| Formula | Space group | Case | Functional | Remark | Result | experiment |
|---|---|---|---|---|---|---|
| reaction Ir(C2H4)2(acac)* + H* → Ir(C2H4)2* + Hacac* on Ir(111) | - | Hacac: acetylacetone (enol), acac: acetylacetonate | rev-vdW-DF2 | this method missed its lab check; only an estimate, as no saddle converged | ΔE‡ from the separately adsorbed reactants 0.37 eV | - |
| HfZrO4 | Cmmm | Al on Zr's site | HSE06 hybrid DFT | a charge may not be stable; the host's gap may be too narrow; not checked against measurements | transition level ε(3+/2+) measured from the VBM 0.42 eV; transition level ε(3+/2+) measured down from the CBM 4.90 eV; transition level ε(2+/+) measured from the VBM 0.62 eV; transition level ε(2+/+) measured down from the CBM 4.70 eV | - |
| α-quartz germanium(IV) oxide | - | germanium monovacancy, charge -1, spin 1/2, about C1 symmetry, nucleus: Ge with 4 O at 1.73 to 1.74 Å, 4.42 Å from the atom with the most spin | DD-PBE0 on HSE06 geometries | this charge is never the stable one; the isotropic part lacks core polarization | isotropic ⁷³Ge hyperfine constant 0.79 MHz; anisotropic ⁷³Ge hyperfine coupling constant b (A∥ = a + 2b) 0.03 MHz | - |
| gas-phase reaction CoCl2 → CoCl + Cl | - | - | a collision-limit estimate on r2SCAN-D4//PBE0-D3(BJ) | not checked against measurements | log10 of the upper-bound first-order rate constant (s⁻¹) in the high-pressure limit at 200 °C -30.6; log10 of the upper-bound first-order rate constant (s⁻¹) in the high-pressure limit at 300 °C -22.4; log10 of the upper-bound first-order rate constant (s⁻¹) in the high-pressure limit at 400 °C -16.6 | - |
| H-covered Si(001)-2×1 | - | band of the symmetric B-H stretch of BH2 bonded to two Ge (one mode per cell) at the reacting site after the step BH3(g) + H* → BH2* + H2(g) (at a surface Ge atom next to Ge), 2.4 nm² cell | rev-vdW-DF2 | the product may have lower forms | mean length of the bonds involved in the stretch 1.207 Å | - |
| amorphous SiO2 with 4.1 OH per nm², carrying the product of O-H* + Mo(cht)(CO)3 → O-Mo(CO)3(cht·H)* | - | H2 adsorbed, 1.45 nm² supercell, gas pressure 10 Pa | transition-state theory on optB88-vdW//r2SCAN+rVV10 | not checked against measurements; one patch of a glass that a learned potential made; the slab has a lower form | log10 of the equilibrium fractional coverage of the molecular (non-dissociated) precursor state at 250 °C, ignoring its reactions -7.3 | - |
| amorphous In-Zn-O with In:Zn = 1:1 | - | O atom (bonded to 1 In and 3 Zn; 3.69 Å from the defect) at interstitial H (charge -1; as H on metal; nearest metals Zn at 1.7 Å, In at 1.8 Å, Zn at 2.5 Å, In at 2.8 Å and Zn at 3.3 Å) | r2SCAN meta-GGA | such values missed their lab check; a learned potential made the glass; usually not the lowest form at this charge | ¹⁷O C_Q 2.06 MHz; quadrupole asymmetry parameter η 0.85 | - |
| wurtzite GaN | P63mc | interstitial Ir, net spin 1 μB at charge +2 and 0 μB at charge +1 | DD-r2SCAN | one charge is never the lowest (negative U); such values missed their lab check | photoluminescence linewidth at 0 K for recombination of a conduction-band electron with the defect in charge state +2 0.43 eV; free-to-bound emission linewidth at 0 K (hole capture in charge state +1) 0.40 eV | - |
| gas-phase reaction HfEt4 → HfHEt3 + C2H4 | - | - | transition-state theory on PBE0-D3(BJ) | not checked against measurements; the saddle lies below the separated products | log10 of the high-pressure-limit unimolecular rate constant k∞ in s⁻¹ at 200 °C -2.0; log10 of the high-pressure-limit unimolecular rate constant k∞ in s⁻¹ at 300 °C 0.5; log10 of the high-pressure-limit unimolecular rate constant k∞ in s⁻¹ at 400 °C 2.3 | - |
| Bi-substituted Si<sub>3</sub>Ge (P-4m2, 6.25% of Ge atoms replaced, dopant density 7.5×10²⁰ cm⁻³) | - | ordered alloy, neutral dopants in a periodic supercell, undoped r2SCAN lattice parameters, without SOC | r2SCAN meta-GGA | not checked against measurements | band velocity at E<sub>F</sub> normalised to the undoped value after correction for band folding by the dopant array 1.01; Bloch character of the unfolded band at the Fermi energy 89 %; Bi character of the band at the Fermi surface 6.2 %; Fermi-surface band character from the original atom on the dopant site, before substitution 1.7 % | - |
| amorphous InGaZnO<sub>4</sub> with a low mass density of 4.75 g cm⁻³ | - | In atom (bonded to 5 O; to 6 O without the defect; 2.50 Å from the defect) at an O vacancy (charge 0; the missing O was bonded to 2 In and 1 Zn; nearest metals In at 1.8 Å, Zn at 2.2 Å, In at 2.5 Å, Ga at 3.3 Å and In at 3.6 Å) | r2SCAN meta-GGA | such values missed their lab check, which had only other elements; a learned potential made the glass; includes a lasting rearrangement of the glass | ¹¹⁵In quadrupolar coupling constant C_Q 237 MHz; quadrupole asymmetry parameter η 0.64 | - |
| Y-substituted wurtzite GaN (33.3% cation-site substitution) | - | (0001) film, equibiaxial strain -1%, one SQS realization, cell contents Ga<sub>32</sub>Y<sub>16</sub>N<sub>48</sub> | r2SCAN+rVV10 | not checked against measurements | lattice constant a 3.364 Å; c lattice parameter 5.356 Å | - |
| bare Cu(111) | - | one impact of a neutral 25 eV H atom, incident along the normal, aimed at a point 0.1 Å from the highest Cu atom, on a line that passes 0.10 Å from Cu at the top and 1.36 Å from Cu 2.1 Å below the top, slab at 0 K | r2SCAN molecular dynamics | the pseudopotentials make the closest collision's repulsion too high; one trajectory, not a mean; leaves out the loss to the electrons, which may be larger | final E<sub>k</sub>(remaining atoms) at t = 82 fs 0.54 eV; ΔPE at the last time step (82 fs) 0.90 eV; heat carried away to the surrounding material via damping during the entire 82 fs simulation 0.00 eV | - |
| amorphous In-Ga-Zn oxide (In:Ga:Zn = 3:1:2) | - | Zn atom (bonded to 5 O at 1.95 to 2.22 Å), defect-free, quenched sample 6 | r2SCAN with semicore states | such values missed their lab check; a learned potential made the glass | QCC C_Q for Zn-67 -16.8 MHz | - |
| Al + S system (two neutral atoms in free space) | - | lowest unrestricted SCF solution located | scalar-relativistic r2SCAN | - | ⟨S²⟩(R = 0.9 Å) 0.76; ⟨S²⟩(R = 1 Å) 0.76; ⟨S²⟩(R = 1.1 Å) 0.76; ⟨S²⟩(R = 1.2 Å) 0.76; ⟨S²⟩(R = 1.3 Å) 0.76; ⟨S²⟩(R = 1.4 Å) 0.75 | - |
| Ga<sub>2</sub>O<sub>3</sub> (amorphous) | - | Ga atom (neighbours O at 1.85, 1.88, 1.91, 1.97 and 2.02 Å; nearest metal Ga at 2.84 Å; 5.26 Å from the defect) at an O vacancy (charge +1; the missing O was bonded to 3 Ga; nearest metals Ga at 1.8 Å, Ga at 2.1 Å, Ga at 3.0 Å, Ga at 3.2 Å and Ga at 3.3 Å) | r2SCAN meta-GGA | a learned potential made the glass; this form is never the stable one in HSE06 | integrated s spin density within the atom's PAW sphere 0.001 electrons; p-orbital spin population in the atom's PAW sphere 0.002 electrons; d spin density integrated over the atom's PAW sphere 0.001 electrons | - |
| homogeneous gas-phase silylation step NbI<sub>5</sub> + SiH<sub>4</sub> → Nb(SiH<sub>3</sub>)I<sub>4</sub> + HI | - | - | ωB97X-D3(BJ) | - | length of the new niobium–silicon bond in the first reaction product 2.61 Å; Mayer bond order of the new Nb-Si bond in the first product 0.93; Nb Hirshfeld charge (first product) 0.41 e; new H–I bond length in the second product 1.61 Å; H–I Mayer bond order in the second product (new bond) 0.99 | - |
| amorphous 1:2:1 indium-gallium-zinc oxide | - | Zn atom (bonded to 4 O; 3.31 Å from the defect) at interstitial H (charge -1; as a hydroxyl; nearest metals Zn at 2.3 Å, Ga at 2.4 Å, Zn at 2.9 Å, In at 2.9 Å and Ga at 3.0 Å) | r2SCAN meta-GGA | such values missed their lab check; a learned potential made the glass; metals trap two of the electrons, and in HSE06 such forms are almost never as stable as charge +1; includes a lasting rearrangement of the glass | QCC C_Q for Zn-67 30.1 MHz; quadrupole asymmetry parameter η 0.52 | - |
| anatase TiO2 with 1 Sc for Ti and 1 Ta for Ti in 8 formula units | - | lowest arrangement found, stress-free, space group P-42m | r2SCAN+rVV10 | not checked against measurements | mean bond distance around Ti 1.953 Å; shortest Ti bond length 1.910 Å; effective coordination number (ECoN) of Ti 6; Δr<sub>max</sub>(Ti) from the ideal site 0.09 Å; mean bond distance around Sc 2.052 Å; shortest Sc bond length 2.021 Å | - |
| bare Cu2O(111) | - | ordered monolayer of the sulfonic acid C12H26O3S (R-SO3H → RSO3* + H*, R = dodecyl, H* on a surface anion) | BEEF-vdW on rev-vdW-DF2 geometries | not checked against measurements; a non-stoichiometric surface may be more stable; a small difference, which magnifies errors; at one density or more, not every molecule is bonded to the surface; at one density or more, protons moved, so the layer isn't quite the equation's product; at one density or more, includes a rearrangement of the surface | differential reaction energy per molecule from 3.23 to 4.84 molecules/nm² (negative = favorable) -0.5 eV | - |
| Co single atom on a free-standing 1H-MoTe<sub>2</sub> monolayer with a single O-for-Te substitution in the top Te layer | - | - | rev-vdW-DF2 on r2SCAN+rVV10 geometries | not checked against measurements | through-sheet diffusion barrier from above, starting at the landing site 0.86 eV; through-layer migration barrier for an atom landing on the lower face, relative to its landing site 0.02 eV; through-plane migration barrier across the sheet from the deepest site 1.07 eV | - |
| cobalt monosilicide(301) | P2<sub>1</sub>3 | outer planes as cut: Co/Co/Co/Si at depths of 0.0/0.1/0.3/0.6 Å | rev-vdW-DF2 | not checked against measurements | electron work function 4.63 eV | CoSi (P213): work function = 4.87 eV (polycrystal) |
| zinc-blende GeSi | F-43m | ordered model | HSE06 (as a correction to r2SCAN forces) | - | a 5.546 Å | - |
| P21/c Hf<sub>0.5</sub>Zr<sub>0.5</sub>O<sub>2</sub> with 6.25% of the cations replaced by Ga, charge-balanced by O vacancies at 1.56% site concentration | - | polar-phase (111) in-plane lattice, ε<sub>∥</sub> = -1%, this phase in its lowest-energy epitaxial orientation, single quasirandom Hf<sub>15</sub>Zr<sub>15</sub>Ga<sub>2</sub>O<sub>63</sub> supercell | r2SCAN+rVV10 | not checked against measurements; the monoclinic phase is strongly distorted | computed VBM–CBM gap (counting any defect levels) 4.61 eV | - |